With LAK on r2SCAN geometries, we obtain for an O atom (bonded to 3 Ga; 3.52 Å from the defect) at interstitial H (charge -1; as a hydroxyl; nearest metals Ga at 2.5 Å, Zn at 2.6 Å, Ga at 2.7 Å, Zn at 2.8 Å and Ga at 3.0 Å) in a-GaZnO (Ga:Zn = 5:1) (remark: such values missed their lab check; a learned potential made the glass; metals trap two of the electrons) a quadrupole coupling C_Q of ¹⁷O of 5.55 MHz.
Calculations on an O atom (bonded to 2 In and 1 Ga at 1.83 to 2.20 Å) in amorphous In-Ga oxide (In:Ga = 2:1) (defect-free, quenched sample 7) with LAK on r2SCAN geometries (remark: such values missed their lab check; a learned potential made the glass) yield a quadrupole coupling C_Q of ¹⁷O of 4.41 MHz.